Calculated properties

When 2H-aluminum phosphide(101̄0) (10.1 Å thick) is calculated with HSE06 hybrid DFT, the calculated bandgap is 2.57 eV. As measured, bulk AlP (phase not stated) has a band gap of 2.45 eV (approximate).